Simulation summary

We ran DFT (r2SCAN) on the (21-31) surface of ZrOsP in P-62m and found that its surface energy γ is 2.05 J/m².